Calculated properties

Within PBEsol ΔSCF on r2SCAN+rVV10 geometries, a surface Mo atom (bonded to 10 Mo, and to Si of the adsorbate; 0.1 Å above the adsorbate-free surface's top heavy atom) beside the adsorbed product of the step SiH3* → SiH2* + H* (earlier: SiH4 dissociates at its bond to H) on bare Mo(110) (coverage 0.89 per nm²) (remark: its lab check passed, but had no case like this; the product may have lower forms) is found to have a core-level Mo 3d5/2 binding energy (from the Fermi level, calibrated to one measured line) of 227.75 eV and a core-level Mo 3d5/2 binding-energy shift (relative to the substrate's own line) of -0.14 eV.